First-principles data

* TiN [Fm-3m], Al migration by the vacancy mechanism, on N's site, paired with a vacancy of N: RPBE on r²SCAN geometries (remark: not checked against measurements) solute–vacancy binding energy (positive = attractive) 0.16 eV
* AlV2C [P6_3/mmc, No. 194], ruthenium diffusion via vacancies, replacing aluminum, with an aluminum-site vacancy as its partner: r2SCAN (remark: not checked against measurements) solute–vacancy binding energy (positive = attractive) -0.04 eV
* AlRu [Pm-3m, No. 221], nickel diffusion via vacancies, replacing aluminum, with an aluminum-site vacancy as its partner: r2SCAN (remark: not checked against measurements; a lower, disordered structure isn't counted; the vacancy wasn't relaxed in its final electronic state) solute–vacancy binding energy (positive = attractive) 0.08 eV
* MoSi2 [I4/mmm, No. 139], zinc diffusion via vacancies, replacing silicon, with a silicon-site vacancy as its partner: PBEsol on r²SCAN geometries (remark: not checked against measurements; may not be converged with the cell's size) solute–vacancy binding energy (positive = attractive) -0.40 eV
* NbB2 [P6/mmm, No. 191], ruthenium diffusion via vacancies, replacing niobium, with a niobium-site vacancy as its partner: r2SCAN (remark: not checked against measurements; the ideal crystal is unstable in this method) solute–vacancy binding energy (positive = attractive) -0.02 eV
* WC [P-6m2], Si migration by the vacancy mechanism, on C's site, paired with a vacancy of C: RPBE on r²SCAN geometries (remark: not checked against measurements) solute–vacancy binding energy (positive = attractive) 0.20 eV
* HfN [Fm-3m], Pt migration by the vacancy mechanism, on N's site, paired with a vacancy of N: optB86b-vdW on r²SCAN geometries (remark: not checked against measurements) solute–vacancy binding energy (positive = attractive) 0.06 eV
* NbC [Fm-3m, No. 225], aluminum diffusion via vacancies, replacing carbon, with a carbon-site vacancy as its partner: optB86b-vdW on r²SCAN geometries (remark: not checked against measurements) solute–vacancy binding energy (positive = attractive) -0.09 eV
* Ta2N [P-31m, No. 162], gold diffusion via vacancies, replacing tantalum, with a tantalum-site vacancy as its partner: RPBE on r²SCAN geometries (remark: not checked against measurements) solute–vacancy binding energy (positive = attractive) 0.73 eV
* AlNi [Pm-3m, No. 221], silicon diffusion via vacancies, replacing aluminum, with an aluminum-site vacancy as its partner: PBEsol on r²SCAN geometries (remark: not checked against measurements) solute–vacancy binding energy (positive = attractive) 0.10 eV
* CoSi2 [Fm-3m, No. 225], sodium diffusion via vacancies, replacing silicon, with a silicon-site vacancy as its partner: RPBE on r²SCAN geometries (remark: not checked against measurements; the host rearranges differently round the pair and the lone vacancy) solute–vacancy binding energy (positive = attractive) 1.88 eV
* Mo2N [I41/amd], Ta migration by the vacancy mechanism, on Mo's site, paired with a vacancy of Mo: optB86b-vdW on r²SCAN geometries (remark: not checked against measurements; the host's order may not be its lowest; the perfect host can distort, which makes this less sure) solute–vacancy binding energy (positive = attractive) 0.04 eV
* Al3Ti [I4/mmm, No. 139], lanthanum diffusion via vacancies, replacing aluminum, with an aluminum-site vacancy as its partner: RPBE on r²SCAN geometries (remark: not checked against measurements) solute–vacancy binding energy (positive = attractive) 1.19 eV
* TiB2 [P6/mmm], Ni migration by the vacancy mechanism, on Ti's site, paired with a vacancy of Ti: PBEsol on r²SCAN geometries (remark: not checked against measurements; may not be converged with the cell's size) solute–vacancy binding energy (positive = attractive) 0.11 eV
* IrO2 [P4_2/mnm, No. 136], tungsten diffusion via vacancies, replacing iridium, with an iridium-site vacancy as its partner: RPBE on r²SCAN geometries (remark: not checked against measurements) solute–vacancy binding energy (positive = attractive) 1.94 eV
* Nb2N [P-31m, No. 162], silver diffusion via vacancies, replacing niobium, with a niobium-site vacancy as its partner: r2SCAN (remark: not checked against measurements) solute–vacancy binding energy (positive = attractive) 0.33 eV
* NbN [P-6m2], Co migration by the vacancy mechanism, on Nb's site, paired with a vacancy of Nb: PBEsol on r²SCAN geometries (remark: not checked against measurements) solute–vacancy binding energy (positive = attractive) 0.84 eV
* TiSi2 [Fddd, No. 70], ruthenium diffusion via vacancies, Ti-site substitutional–vacancy pair, vacancy also on the Ti site, a shortest and c longest axis: r2SCAN (remark: not checked against measurements) solute–vacancy binding energy (positive = attractive) 0.40 eV
* TiC [Fm-3m], Cu migration by the vacancy mechanism, on Ti's site, paired with a vacancy of Ti: optB86b-vdW on r²SCAN geometries (remark: not checked against measurements) solute–vacancy binding energy (positive = attractive) 1.96 eV
* TaC [Fm-3m, No. 225], copper diffusion via vacancies, replacing carbon, with a carbon-site vacancy as its partner: r2SCAN (remark: not checked against measurements) solute–vacancy binding energy (positive = attractive) 0.07 eV
* Al3Sc [Pm-3m], Mn migration by the vacancy mechanism, on Al's site, paired with a vacancy of Al: PBEsol on r²SCAN geometries (remark: not checked against measurements) solute–vacancy binding energy (positive = attractive) -0.07 eV
* ZrN [Fm-3m], Si migration by the vacancy mechanism, on N's site, paired with a vacancy of N: RPBE on r²SCAN geometries (remark: not checked against measurements) solute–vacancy binding energy (positive = attractive) 0.16 eV
* WSi2 [I4/mmm, No. 139], nickel diffusion via vacancies, replacing tungsten, with a tungsten-site vacancy as its partner: PBEsol on r²SCAN geometries (remark: not checked against measurements; may not be converged with the cell's size) solute–vacancy binding energy (positive = attractive) 0.29 eV
* TaN [P-6m2, No. 187], silver diffusion via vacancies, replacing nitrogen, with a nitrogen-site vacancy as its partner: optB86b-vdW on r²SCAN geometries (remark: not checked against measurements; may not be converged with the cell's size; the host rearranges differently round the pair and the lone vacancy) solute–vacancy binding energy (positive = attractive) 1.03 eV
* MoP [P-6m2], Ru migration by the vacancy mechanism, on Mo's site, paired with a vacancy of Mo: RPBE on r²SCAN geometries (remark: not checked against measurements; a structure wasn't relaxed in its final electronic state) solute–vacancy binding energy (positive = attractive) 0.18 eV
* NiSi [Pnma], In migration by the vacancy mechanism, on Si's site, paired with a vacancy of Si, axes b < a < c: RPBE on r²SCAN geometries (remark: not checked against measurements) solute–vacancy binding energy (positive = attractive) 0.20 eV
* TiAlN2 [I41/amd], Au migration by the vacancy mechanism, an ordered alloy, on N's site, paired with a vacancy of N: r2SCAN (remark: not checked against measurements) solute–vacancy binding energy (positive = attractive) 1.31 eV
* TiRu [Pm-3m, No. 221], copper diffusion via vacancies, replacing ruthenium, with a ruthenium-site vacancy as its partner: RPBE on r²SCAN geometries (remark: not checked against measurements) solute–vacancy binding energy (positive = attractive) 0.03 eV
* HfC [Fm-3m, No. 225], copper diffusion via vacancies, replacing carbon, with a carbon-site vacancy as its partner: RPBE on r²SCAN geometries (remark: not checked against measurements) solute–vacancy binding energy (positive = attractive) 0.15 eV
* VN [P-6m2, No. 187], tungsten diffusion via vacancies, replacing vanadium, with a vanadium-site vacancy as its partner: optB86b-vdW on r²SCAN geometries (remark: not checked against measurements) solute–vacancy binding energy (positive = attractive) 0.50 eV
* Ti2AlN [P63/mmc], Mo migration by the vacancy mechanism, on Al's site, paired with a vacancy of Al: r2SCAN (remark: not checked against measurements) solute–vacancy binding energy (positive = attractive) 0.05 eV